Calculated properties

When GaSe3Sn (P-31m, trigonal) is calculated with rVV10, the V/N is 27.1 Å³/atom.